Q: What does PBEsol give for ZrO2 (polar orthorhombic Pca2₁) doped with Al on 6.25% of the cation sublattice and charge-balanced by vacancies on 1.56% of O sites (in-plane lattice fixed to the polar phase's (001) plane at -3% biaxial strain, most stable orientation of this phase, one Zr30Al2O63 special quasirandom structure) (remark: not checked against measurements)?
A: The shortest edge of the pseudocubic cell is 4.882 Å, the middle edge of the pseudocubic cell is 5.083 Å and the longest edge of the pseudocubic cell is 5.299 Å.

Task: estimate the r2SCAN result for an O atom (bonded to 2 In and 1 Ga; 2.63 Å from the defect) at an O vacancy (charge 0; the missing O was bonded to 1 In and 2 Ga; nearest metals Ga at 1.4 Å, Ga at 1.5 Å, In at 2.3 Å, In at 3.3 Å and In at 3.7 Å) in a-InGaZnO4 model prepared by cooling at 270 K/ps (remark: such values missed their lab check; a learned potential made the glass; includes a lasting rearrangement of the glass).
Answer: quadrupole coupling C_Q of ¹⁷O 4.29 MHz and field-gradient asymmetry η 0.43

Q: What does PBEsol give for zb-AlN:Zn,Si with Zn on 16.7% and Si on 16.7% of cation sites (no applied stress, one SQS realization with cell contents Al32Zn8Si8N48) (remark: not checked against measurements)?
A: The energy relative to the wurtzite phase is -3.0 meV per formula unit.

Q: What does PBEsol ΔSCF on r2SCAN+rVV10 geometries give for an F atom (in C2H6FSi; bonded to Si, and to Ru of the surface) of reacted SiMe3F (split into C2H6FSi (on Ru) and CH3 (on Ru)) on bare Ru(0001) (coverage 0.99 per nm²) (remark: its lab check passed, but had no case like this; other products may be lower)?
A: The core-level F 1s binding energy (from the Fermi level, calibrated to one measured line) is 685.14 eV.

Q: What does PBEsol on r2SCAN geometries give for ruthenium vacancy defect in the amorphous phase of Ru37Ta37N26 (site-averaged) (remark: not checked against measurements; a learned potential made the glass; only 2 sites gave a value; sites were chosen for an easy hop of the host's atom)?
A: The barrier for a neighbouring Ru atom to hop in is 1.40 eV.

Q: What does transition-state theory on r2SCAN+rVV10 give for the reaction Hf(NMe2)4 → C8H23HfN4* + H* (by C-H scission, on the surface's metal atoms; Hf(NMe2)4 = tetrakis(dimethylamido)hafnium) at a full inhibitor layer of bis(dimethylamino)dimethylsilane (bound by SiMe2(NMe2)2 → SiC4H12N* + C2H6N*; 1.1 per nm²), less one molecule per cell, on clean TiN(100) (surface cell area 1.78 nm², p = 10 Pa) (remark: not checked against measurements; with estimated vibrations)?
A: The Arrhenius activation energy of the reaction from the adsorbed state (250 °C) is 2.42 eV, the log10 of the prefactor of the reaction from the adsorbed state in s⁻¹ (250 °C) is 13.1, the log10 of the rate constant of the reaction from the adsorbed state in s⁻¹ (250 °C) is -10.3 and the log10 of the reaction probability per collision (250 °C) is -4.8.

Q: What does harmonic transition-state theory on rev-vdW-DF2 give for the elementary step C2H2* → CHC* + H* on CH3C-covered Rh(111) with 4.0 preadsorbed CH3C per nm² (cell cross-section 1.01 nm^2) (remark: this method missed its lab check on clean surfaces' barriers; any barrier to entering the layer is left out)?
A: The log10 of the reaction probability per collision from the gas (300 °C, if the layer doesn't block it) is 0.0.

Q: What does r2SCAN+rVV10 give for atomic H adsorbed on AlN(10-10), with one NH2 on each top Al and one H on each top N (1.08/nm² coverage) (remark: a self-trapped state could be lower)?
A: The net Bader charge on the adsorbate is 0.26 e, the vacuum level shift on adsorption is 0.97 eV and the magnitude of the adsorbate's Hirshfeld spin moment is 0.10 μB.